Relaxed structures from a DFT study of interstitial O near the interface of orthorhombic HfO2(100) on amorphous SiO2

They can include metastable forms and reference structures, such as a clean host or a free molecule. Learned potentials proposed many of the starting structures, and made any amorphous part.

A periodic cell (Hf50O175Si37), relaxed in HSE06:
262
Lattice="11.2608 0 0 0.0512 11.2991 0 0 0 25.829" pbc="T T T"
O 9.635 7.97 0.011
O 11.158 10.217 0.037
O 6.702 1.075 0.142
O 2.864 6.008 0.162
O 4.928 7.638 0.22
O 9.262 1.905 0.292
O 0.329 6.761 0.326
O 7.228 8.842 0.264
O 4.86 4.147 0.421
O 2.437 10.916 0.388
Hf 2.388 1.832 0.944
Hf 9.065 4.113 0.948
Hf 1.08 4.954 0.952
Hf 3.537 9.29 1.088
Hf 11.241 8.569 1.191
Hf 5.868 2.79 1.349
Hf 4.607 5.871 1.29
Hf 6.794 10.683 1.254
Hf 10.411 0.604 1.43
Hf 8.184 7.377 1.4
O 8.745 10.704 1.747
O 4.21 1.603 1.785
O 10.854 3.698 1.845
O 6.543 6.186 1.878
O 1.842 8.426 1.896
O 7.657 3.321 2.415
O 1.999 3.389 2.427
O 5.303 10.052 2.398
O 0.929 1.088 2.45
O 8.844 5.587 2.571
O 4.14 7.874 2.641
O 9.874 7.901 2.553
O 6.452 1.013 2.709
O 3.198 5.563 2.657
O 10.981 10.187 2.67
O 0.709 6.116 2.944
O 5.28 3.996 3.027
O 7.467 8.634 2.984
O 3.006 10.677 3.023
O 9.756 1.619 3.106
Hf 4.583 0.511 3.596
Hf 0.247 2.832 3.603
Hf 7.02 5.092 3.636
Hf 2.403 7.292 3.608
Hf 9.226 9.653 3.706
Hf 7.908 1.803 4.006
Hf 3.406 4.051 4.007
Hf 10.253 6.273 4.01
Hf 5.622 8.553 3.958
Hf 1.249 10.828 3.974
O 3.464 1.959 4.455
O 10.29 4.216 4.516
O 5.793 6.496 4.477
O 1.237 8.745 4.502
O 8.053 11.053 4.518
O 0.495 1.28 5.024
O 7.261 3.551 5.046
O 9.518 8.07 5.044
O 5.031 10.312 5.01
O 2.725 5.799 5.11
O 1.654 3.533 5.206
O 8.423 5.8 5.195
O 3.916 8.044 5.237
O 10.661 10.331 5.244
O 6.135 1.292 5.281
O 9.111 2.013 5.746
O 4.639 4.246 5.709
O 0.153 6.505 5.723
O 6.908 8.788 5.675
O 2.436 11.041 5.715
Hf 2.27 1.788 6.258
Hf 9.057 4.063 6.272
Hf 4.542 6.313 6.259
Hf 0.053 8.593 6.256
Hf 6.809 10.85 6.256
Hf 10.306 0.619 6.599
Hf 5.825 2.863 6.634
Hf 1.341 5.109 6.645
Hf 8.071 7.393 6.58
Hf 3.612 9.63 6.596
O 6.384 6.195 7.103
O 1.897 8.502 7.12
O 8.627 10.774 7.147
O 4.092 1.733 7.158
O 10.88 3.948 7.164
O 0.817 1.132 7.609
O 9.845 7.927 7.627
O 5.37 10.194 7.625
O 7.597 3.415 7.696
O 3.13 5.634 7.677
O 8.733 5.655 7.809
O 4.246 7.935 7.836
O 10.983 10.172 7.803
O 6.472 1.151 7.9
O 1.962 3.376 7.903
O 0.754 6.238 8.336
O 7.483 8.508 8.322
O 9.725 1.716 8.396
O 5.23 3.932 8.402
O 3.035 10.767 8.356
Hf 4.694 0.635 8.888
Hf 0.166 2.861 8.926
Hf 6.915 5.178 8.882
Hf 2.478 7.4 8.856
Hf 9.164 9.705 8.869
Hf 10.155 6.387 9.162
Hf 1.185 10.792 9.152
Hf 7.887 1.888 9.304
Hf 3.401 4.026 9.31
Hf 5.671 8.649 9.26
O 1.2 8.748 9.64
O 5.673 6.562 9.668
O 10.271 4.322 9.802
O 3.485 1.946 9.912
O 8.084 11.17 9.871
O 0.567 1.22 10.161
O 2.716 5.813 10.232
O 9.543 8.124 10.208
O 5.113 10.425 10.205
O 10.613 10.349 10.345
O 7.27 3.679 10.386
O 8.373 5.928 10.372
O 6.098 1.46 10.547
O 3.867 8.155 10.503
O 1.601 3.53 10.593
O 6.953 8.917 10.95
O 9.127 2.17 11.046
O 4.618 4.271 11.026
O 11.245 6.526 10.992
O 2.268 10.835 11.107
Hf 4.444 6.37 11.409
Hf 0.09 8.632 11.402
Hf 2.209 1.572 11.482
Hf 9.011 4.234 11.462
Hf 6.629 10.94 11.54
Hf 10.12 0.519 11.74
Hf 1.237 5.262 11.829
Hf 8.195 7.518 11.82
Hf 5.898 3.044 12.073
O 6.358 6.315 12.133
O 1.798 8.181 12.249
Hf 3.313 9.437 12.269
O 10.835 3.946 12.483
O 8.473 10.892 12.515
O 0.429 1.49 12.685
O 3.015 5.798 12.803
O 3.526 1.086 12.907
O 8.77 5.77 12.947
O 9.86 8.146 12.857
O 11.033 10.223 12.885
O 6.128 1.228 13.043
O 5.137 10.363 13.002
O 4.61 7.708 13.131
O 1.947 3.34 13.24
O 7.472 3.778 13.178
O 8.938 0.64 13.386
Si 0.35 2.909 13.436
Si 6.083 7.178 13.547
O 7.272 8.214 13.525
O 4.598 3.441 13.58
Si 4.813 0.519 13.72
O 0.817 5.82 13.762
Si 10.335 9.237 13.988
Si 7.813 5.121 14.109
O 2.708 9.846 14.134
Si 2.296 6.113 14.296
Si 3.214 3.53 14.361
O 6.469 5.958 14.585
O 0.329 8.676 14.819
O 11.056 2.73 14.887
O 9.198 9.561 15.091
O 2.937 4.899 15.159
O 2.569 7.431 15.158
Si 1.899 8.908 15.15
O 4.785 0.683 15.344
O 2.877 2.353 15.426
O 8.697 4.973 15.448
O 0.397 0.304 15.96
Si 11.043 1.771 16.185
Si 4.112 1.823 16.318
O 9.505 7.334 16.432
O 5.047 3.153 16.494
O 9.491 1.578 16.577
Si 9.208 8.924 16.591
Si 9.393 5.751 16.698
O 1.831 9.522 16.666
O 10.783 4.994 17.043
Si 0.593 10.458 17.119
O 0.562 2.613 17.324
O 7.474 3.085 17.273
O 7.784 9.135 17.394
O 10.447 9.657 17.359
Si 6.018 3.589 17.709
O 3.685 1.382 17.824
Si 8.663 2.17 17.821
Si 11.047 3.793 18.111
O 6.067 5.16 18.118
O 8.601 5.554 18.076
O 0.925 11.27 18.482
O 8.016 0.955 18.649
O 9.69 3.087 18.684
Si 7.067 8.9 18.856
O 5.54 2.755 19.004
Si 7.312 5.802 18.974
O 5.452 9.042 19.146
Si 4.239 1.851 19.294
O 0.661 4.304 19.338
O 7.298 7.37 19.265
O 1.265 6.876 19.668
Si 8.419 0.084 19.94
O 7.778 9.932 19.877
Si 0.332 10.915 19.94
O 10.046 11.249 20.011
O 4.696 0.546 20.102
O 0.53 9.337 20.063
O 3.279 2.663 20.337
O 7.444 5.061 20.396
Si 1.155 5.417 20.36
O 3.071 8.705 20.374
Si 1.539 8.209 20.548
Si 4.676 8.774 20.567
O 2.626 5.09 20.904
O 0.984 0.438 21.12
O 7.981 0.892 21.243
O 5.07 4.338 21.19
O 5.177 7.43 21.321
Si 3.556 3.89 21.395
Si 4.677 0.181 21.681
Si 6.569 4.615 21.672
O 0.179 5.504 21.653
O 5.049 9.911 21.662
O 1.072 7.918 22.076
O 7.221 3.263 22.243
O 3.256 0.443 22.343
Si 7.232 1.669 22.401
Si 1.685 0.655 22.539
O 5.741 1.067 22.511
O 6.478 5.767 22.81
Si 0.447 6.608 22.813
Si 5.447 7.018 22.866
O 3.353 3.649 22.99
O 1.375 2.125 23.14
O 4.072 6.689 23.63
O 10.348 6.756 23.665
O 6.155 8.215 23.723
O 1.238 10.874 23.651
O 8.076 1.403 23.761
O 1.604 6.207 23.849
Si 2.498 2.839 24.108
Si 2.813 6.949 24.646
O 3.3 1.735 24.945
O 2.644 8.473 25.152
Si 5.856 8.672 25.224
Si 1.139 11.059 25.234
Si 7.896 1.918 25.253
Si 10.137 6.427 25.252
O 1.863 3.568 25.471
O 10.626 4.781 25.506
O 7.405 3.415 25.613
O 5.187 10.094 25.616
O 0.575 1.224 25.755
O 8.592 5.884 25.801

A periodic cell (Hf50O175Si37, charge -1, net moment 1 μB), relaxed in HSE06:
262
Lattice="11.2608 0 0 0.0512 11.2991 0 0 0 25.829" pbc="T T T"
O 9.641 7.952 0.024
O 11.166 10.191 0.032
O 6.708 1.058 0.147
O 2.879 5.993 0.153
O 4.938 7.617 0.224
O 9.271 1.891 0.288
O 0.347 6.757 0.324
O 7.235 8.827 0.27
O 4.866 4.137 0.411
O 2.443 10.901 0.388
Hf 2.382 1.816 0.957
Hf 9.075 4.1 0.959
Hf 1.098 4.959 0.993
Hf 3.541 9.28 1.108
Hf 11.241 8.555 1.206
Hf 4.615 5.853 1.306
Hf 6.797 10.668 1.27
Hf 10.413 0.588 1.435
Hf 5.864 2.781 1.351
Hf 8.184 7.356 1.415
O 8.746 10.69 1.746
O 4.206 1.595 1.79
O 10.865 3.686 1.849
O 6.553 6.162 1.879
O 1.848 8.411 1.893
O 0.933 1.068 2.447
O 7.655 3.303 2.41
O 2.003 3.362 2.439
O 5.305 10.03 2.412
O 3.164 5.542 2.631
O 8.85 5.568 2.578
O 4.143 7.849 2.648
O 9.875 7.882 2.566
O 6.437 0.997 2.709
O 10.981 10.173 2.668
O 0.702 6.104 2.941
O 5.274 4.003 3.012
O 7.468 8.616 2.988
O 3.01 10.662 3.017
O 9.755 1.606 3.09
Hf 4.584 0.491 3.611
Hf 0.249 2.817 3.618
Hf 2.404 7.286 3.622
Hf 7.038 5.067 3.659
Hf 9.228 9.636 3.719
Hf 7.899 1.784 4.003
Hf 3.407 4.038 4.006
Hf 10.254 6.249 4.038
Hf 5.627 8.537 3.978
Hf 1.251 10.819 3.983
O 3.482 1.945 4.467
O 10.303 4.192 4.52
O 5.806 6.482 4.469
O 1.243 8.751 4.495
O 8.028 11.023 4.508
O 0.497 1.269 5.023
O 7.257 3.52 5.036
O 5.029 10.3 5.033
O 2.754 5.789 5.087
O 9.518 8.053 5.055
O 1.674 3.522 5.205
O 8.451 5.743 5.214
O 3.915 8.036 5.234
O 10.654 10.33 5.229
O 6.133 1.273 5.299
O 9.111 1.97 5.687
O 4.631 4.22 5.711
O 0.2 6.529 5.699
O 6.896 8.764 5.694
O 2.444 11.033 5.713
Hf 2.293 1.779 6.277
Hf 9.089 3.984 6.327
Hf 4.552 6.306 6.264
Hf 0.052 8.602 6.269
Hf 6.803 10.836 6.272
Hf 10.305 0.611 6.61
Hf 1.373 5.132 6.637
Hf 8.073 7.346 6.59
Hf 3.616 9.623 6.622
Hf 5.8 2.846 6.659
O 10.951 4.045 7.118
O 6.386 6.112 7.063
O 1.905 8.501 7.117
O 8.611 10.721 7.138
O 4.104 1.688 7.213
O 0.808 1.138 7.58
O 9.865 7.923 7.644
O 7.542 3.445 7.676
O 3.151 5.633 7.668
O 5.381 10.189 7.686
O 8.762 5.621 7.826
O 4.271 7.931 7.823
O 10.984 10.181 7.775
O 2 3.368 7.894
O 6.51 1.136 7.955
O 9.709 2.076 8.162
O 0.765 6.227 8.34
O 7.466 8.241 8.328
O 5.218 3.917 8.423
O 3.043 10.75 8.362
Hf 0.182 2.907 8.879
Hf 6.912 5.205 8.882
Hf 2.505 7.372 8.858
Hf 9.092 9.683 8.909
Hf 4.729 0.573 8.985
Hf 1.175 10.75 9.129
Hf 10.155 6.409 9.169
Hf 7.929 1.973 9.29
Hf 3.416 3.986 9.337
Hf 5.67 8.668 9.297
O 1.222 8.685 9.636
O 8.921 0.295 9.677
O 5.64 6.534 9.668
O 10.291 4.346 9.822
O 7.198 10.146 9.792
O 3.511 1.916 9.968
O 0.52 1.22 10.063
O 2.716 5.773 10.232
O 9.486 8.129 10.269
O 10.745 10.215 10.349
O 7.242 3.712 10.394
O 8.374 5.937 10.388
O 3.845 8.106 10.481
O 4.803 10.419 10.456
O 6.217 1.368 10.571
O 1.592 3.502 10.596
O 11.252 6.536 11.001
O 4.618 4.244 11.051
O 2.148 10.826 11.095
O 9.081 2.26 11.181
O 6.694 8.712 11.153
Hf 4.452 6.354 11.411
Hf 0.14 8.607 11.439
Hf 9.968 0.425 11.515
Hf 2.121 1.536 11.467
Hf 9.014 4.255 11.472
Hf 6.555 10.868 11.702
Hf 1.229 5.24 11.815
Hf 8.23 7.471 11.88
Hf 5.898 3.021 12.076
O 6.361 6.248 12.174
Hf 3.371 9.517 12.167
O 1.856 8.236 12.263
O 8.397 10.953 12.295
O 10.817 3.999 12.504
O 0.284 1.495 12.576
O 3.001 5.78 12.787
O 3.429 0.995 12.913
O 9.885 8.132 12.903
O 10.903 10.316 12.892
O 8.755 5.76 12.995
O 6.016 1.237 13.097
O 4.616 7.684 13.122
O 1.887 3.299 13.239
O 7.44 3.758 13.227
O 5.126 10.327 13.173
Si 0.281 2.873 13.384
O 4.537 3.403 13.571
Si 6.071 7.146 13.563
O 7.281 8.167 13.581
O 0.802 5.874 13.73
Si 4.711 0.509 13.783
Si 10.309 9.284 13.986
Si 7.776 5.102 14.139
O 2.723 9.894 14.085
Si 3.155 3.539 14.345
Si 2.281 6.147 14.264
O 6.441 5.939 14.629
O 10.995 2.688 14.845
O 0.328 8.762 14.806
O 2.892 4.918 15.135
O 2.556 7.465 15.127
Si 1.917 8.96 15.091
O 9.178 9.61 15.105
O 4.707 0.713 15.404
O 2.817 2.394 15.452
O 8.675 4.96 15.475
O 0.361 0.31 15.961
Si 11.008 1.775 16.169
Si 4.047 1.874 16.348
O 9.486 7.346 16.412
O 4.999 3.193 16.524
O 9.453 1.588 16.57
Si 9.207 8.937 16.59
O 1.855 9.554 16.628
Si 9.378 5.766 16.697
O 10.773 5.02 17.047
Si 0.603 10.454 17.102
O 0.527 2.627 17.3
O 7.438 3.096 17.283
O 7.791 9.146 17.412
O 10.46 9.644 17.36
Si 5.987 3.614 17.725
Si 8.636 2.186 17.82
O 3.626 1.439 17.859
Si 11.03 3.808 18.102
O 6.057 5.184 18.136
O 8.595 5.58 18.084
O 0.936 11.261 18.473
O 8.001 0.97 18.656
O 9.67 3.105 18.672
Si 7.068 8.911 18.869
O 5.517 2.783 19.026
Si 7.308 5.817 18.987
O 5.45 9.045 19.149
Si 4.217 1.876 19.318
O 0.651 4.303 19.334
O 7.304 7.385 19.292
O 1.25 6.875 19.667
Si 8.421 0.098 19.942
O 7.769 9.951 19.89
Si 0.336 10.919 19.931
O 10.049 11.256 19.985
O 4.686 0.558 20.099
O 0.529 9.341 20.068
O 3.269 2.672 20.38
O 7.438 5.061 20.401
Si 1.145 5.416 20.36
O 3.067 8.691 20.372
Si 1.531 8.205 20.55
Si 4.672 8.772 20.569
O 2.617 5.098 20.906
O 0.978 0.442 21.119
O 8.003 0.91 21.247
O 5.06 4.355 21.219
O 5.185 7.435 21.324
Si 3.546 3.907 21.427
Si 4.67 0.187 21.678
Si 6.566 4.622 21.683
O 0.172 5.501 21.653
O 5.037 9.916 21.657
O 1.06 7.914 22.074
O 7.215 3.267 22.249
O 3.252 0.452 22.337
Si 7.236 1.672 22.408
Si 1.679 0.659 22.543
O 5.745 1.064 22.5
O 6.495 5.78 22.813
Si 0.447 6.601 22.82
Si 5.454 7.025 22.872
O 3.336 3.667 23.017
O 1.37 2.129 23.142
O 4.078 6.683 23.621
O 1.241 10.871 23.648
O 10.352 6.744 23.674
O 6.154 8.224 23.728
O 8.073 1.398 23.765
O 1.617 6.204 23.838
Si 2.487 2.837 24.129
Si 2.823 6.941 24.649
O 3.293 1.722 24.944
O 2.661 8.465 25.148
Si 5.86 8.66 25.239
Si 1.144 11.041 25.237
Si 7.898 1.907 25.263
Si 10.148 6.412 25.267
O 1.86 3.556 25.495
O 10.64 4.775 25.523
O 7.409 3.403 25.614
O 5.191 10.081 25.631
O 0.576 1.204 25.753
O 8.599 5.867 25.806

A periodic cell (Hf50O175Si37, charge -2), relaxed in HSE06:
262
Lattice="11.2608 0 0 0.0512 11.2991 0 0 0 25.829" pbc="T T T"
O 9.655 7.952 0.017
O 11.171 10.194 0.025
O 6.718 1.06 0.151
O 2.89 5.988 0.157
O 4.953 7.605 0.212
O 9.28 1.891 0.293
O 0.363 6.756 0.316
O 7.247 8.829 0.272
O 4.876 4.13 0.416
O 2.45 10.904 0.384
Hf 2.401 1.814 0.963
Hf 9.076 4.103 0.974
Hf 1.104 4.955 1
Hf 3.56 9.298 1.125
Hf 11.263 8.558 1.2
Hf 4.629 5.85 1.312
Hf 6.815 10.672 1.271
Hf 10.421 0.595 1.45
Hf 5.872 2.776 1.371
Hf 8.201 7.359 1.416
O 8.76 10.691 1.749
O 4.227 1.578 1.776
O 10.869 3.673 1.843
O 6.573 6.156 1.863
O 1.865 8.412 1.894
O 0.952 1.069 2.438
O 7.667 3.292 2.424
O 2.004 3.367 2.425
O 5.321 10.015 2.38
O 3.181 5.542 2.64
O 8.867 5.571 2.566
O 4.162 7.847 2.63
O 9.896 7.887 2.553
O 6.454 0.984 2.734
O 11.005 10.173 2.658
O 0.717 6.107 2.932
O 5.283 3.997 3.009
O 7.493 8.605 3.003
O 3.032 10.643 2.995
O 9.764 1.588 3.114
Hf 4.615 0.463 3.64
Hf 0.251 2.826 3.622
Hf 7.042 5.059 3.647
Hf 2.432 7.284 3.626
Hf 9.258 9.643 3.734
Hf 3.41 4.027 4.009
Hf 10.271 6.28 4.027
Hf 5.647 8.519 3.969
Hf 1.272 10.82 3.971
Hf 7.898 1.737 4.08
O 3.497 1.938 4.429
O 5.775 6.453 4.424
O 10.327 4.229 4.506
O 1.263 8.74 4.508
O 8.052 10.982 4.55
O 0.547 1.279 4.993
O 7.272 3.523 5.048
O 9.543 8.069 5.047
O 5.072 10.253 4.969
O 2.731 5.78 5.102
O 1.676 3.526 5.201
O 8.445 5.781 5.165
O 3.912 8.007 5.201
O 10.718 10.343 5.228
O 6.197 1.245 5.38
O 9.185 2.03 5.712
O 4.587 4.173 5.704
O 0.164 6.509 5.727
O 2.478 11.061 5.678
O 6.871 8.669 5.764
Hf 4.539 6.26 6.245
Hf 2.328 1.808 6.27
Hf 9.088 4.042 6.284
Hf 0.047 8.598 6.274
Hf 6.887 10.725 6.449
Hf 10.405 0.683 6.587
Hf 8.032 7.253 6.625
Hf 3.589 9.608 6.551
Hf 5.847 2.861 6.682
Hf 1.347 5.112 6.672
O 6.378 5.827 6.899
O 10.946 3.894 7.123
O 1.904 8.462 7.121
O 8.809 10.954 7.086
O 4.109 1.75 7.175
O 5.178 10.338 7.507
O 0.886 1.16 7.595
O 9.755 8.011 7.633
O 7.626 3.41 7.722
O 8.907 5.555 7.738
O 3.132 5.652 7.682
O 4.32 7.926 7.794
O 11.062 10.185 7.779
O 2.002 3.41 7.935
O 6.504 1.145 8.011
O 0.732 6.265 8.333
O 7.295 9.64 8.279
O 9.766 1.79 8.434
O 5.225 3.875 8.442
O 3.013 10.753 8.361
O 7.324 7.314 8.547
Hf 9.2 9.826 8.831
Hf 4.694 0.596 8.913
Hf 0.195 2.9 8.944
Hf 6.903 5.279 8.862
Hf 2.534 7.406 8.862
Hf 10.125 6.446 9.163
Hf 5.804 8.572 9.22
Hf 1.22 10.805 9.154
Hf 7.894 1.974 9.351
Hf 3.441 4.028 9.353
O 5.394 6.37 9.658
O 1.227 8.732 9.654
O 10.31 4.357 9.842
O 3.499 1.94 9.961
O 8.311 0.028 10.064
O 0.647 1.249 10.094
O 9.54 8.212 10.203
O 5.199 10.417 10.183
O 2.661 5.825 10.26
O 7.258 3.751 10.412
O 8.429 5.949 10.414
O 10.699 10.379 10.351
O 3.87 8.176 10.525
O 6.172 1.472 10.634
O 1.597 3.54 10.64
O 11.228 6.581 11.007
O 6.976 8.9 10.955
O 4.556 4.238 11.12
O 2.282 10.832 11.118
O 9.101 2.249 11.178
Hf 4.397 6.366 11.436
Hf 0.118 8.663 11.4
Hf 2.166 1.578 11.487
Hf 9.011 4.281 11.486
Hf 6.702 10.933 11.62
Hf 9.882 0.424 11.655
Hf 1.191 5.276 11.823
Hf 8.224 7.548 11.808
Hf 5.89 3.047 12.09
O 6.35 6.364 12.107
Hf 3.343 9.456 12.248
O 1.795 8.23 12.302
O 10.808 4 12.525
O 0.271 1.491 12.59
O 8.409 11.035 12.615
O 2.962 5.787 12.83
O 9.876 8.17 12.873
O 10.945 10.315 12.912
O 3.464 1.064 12.955
O 8.753 5.808 12.988
O 5.14 10.38 13.023
O 6.085 1.272 13.123
O 7.45 3.8 13.226
O 4.593 7.719 13.157
O 1.889 3.279 13.266
Si 0.281 2.87 13.391
Si 6.083 7.217 13.523
O 7.276 8.248 13.527
O 4.556 3.429 13.635
Si 4.773 0.529 13.74
O 0.761 5.857 13.77
Si 10.31 9.28 13.987
Si 7.783 5.152 14.12
O 2.74 9.851 14.156
Si 2.238 6.11 14.307
Si 3.156 3.514 14.372
O 6.447 6.001 14.581
O 0.314 8.752 14.833
O 10.993 2.681 14.857
Si 1.9 8.922 15.14
O 9.184 9.598 15.116
O 2.847 4.88 15.175
O 2.521 7.424 15.181
O 4.749 0.675 15.38
O 2.837 2.357 15.478
O 8.652 4.991 15.479
O 0.384 0.298 15.967
Si 11.029 1.764 16.173
Si 4.09 1.826 16.333
O 9.498 7.348 16.446
O 5.033 3.153 16.523
O 9.48 1.558 16.592
Si 9.206 8.938 16.599
Si 9.38 5.764 16.7
O 1.833 9.521 16.677
O 10.772 5.004 17.038
Si 0.594 10.45 17.12
O 0.545 2.621 17.304
O 7.471 3.081 17.289
O 7.784 9.143 17.413
O 10.443 9.66 17.383
Si 6.013 3.588 17.72
Si 8.66 2.167 17.832
O 3.682 1.389 17.853
Si 11.041 3.801 18.098
O 6.074 5.162 18.128
O 8.614 5.567 18.098
O 0.921 11.275 18.484
O 8.017 0.957 18.672
O 9.691 3.089 18.684
Si 7.067 8.901 18.87
O 5.548 2.765 19.029
Si 7.317 5.802 18.985
O 5.452 9.043 19.16
Si 4.25 1.853 19.312
O 0.659 4.307 19.327
O 7.296 7.371 19.281
O 1.264 6.874 19.671
O 7.775 9.931 19.896
Si 0.339 10.919 19.943
Si 8.422 0.08 19.958
O 10.048 11.236 20.021
O 4.721 0.55 20.115
O 0.548 9.342 20.065
O 3.29 2.658 20.36
O 7.447 5.055 20.403
Si 1.158 5.412 20.358
O 3.078 8.684 20.388
Si 1.541 8.202 20.557
Si 4.683 8.767 20.584
O 2.632 5.083 20.891
O 0.982 0.446 21.125
O 5.071 4.346 21.209
O 7.99 0.884 21.262
O 5.202 7.429 21.331
Si 3.558 3.89 21.415
Si 4.681 0.181 21.694
Si 6.574 4.612 21.683
O 0.192 5.494 21.655
O 5.045 9.91 21.675
O 1.057 7.913 22.075
O 7.221 3.254 22.241
O 3.254 0.45 22.33
Si 7.238 1.662 22.423
Si 1.684 0.664 22.55
O 5.747 1.058 22.527
O 6.503 5.766 22.815
Si 0.461 6.594 22.826
Si 5.468 7.017 22.881
O 3.348 3.653 23.003
O 1.374 2.137 23.135
O 4.089 6.678 23.622
O 1.246 10.876 23.65
O 10.363 6.732 23.672
O 6.176 8.214 23.729
O 8.085 1.401 23.773
O 1.638 6.203 23.833
Si 2.495 2.838 24.129
Si 2.838 6.943 24.66
O 3.296 1.714 24.932
O 2.672 8.466 25.146
Si 5.872 8.657 25.242
Si 1.148 11.049 25.242
Si 7.908 1.911 25.274
Si 10.159 6.409 25.27
O 1.875 3.561 25.488
O 10.648 4.774 25.529
O 7.419 3.407 25.617
O 5.202 10.079 25.615
O 0.584 1.212 25.752
O 8.609 5.868 25.801
